Computed values

IrPdNi2Si4 (Pm) by PET-OMat-S (machine-learned potential) => lowest optical phonon at the zone centre (negative if imaginary) 114.4 cm⁻¹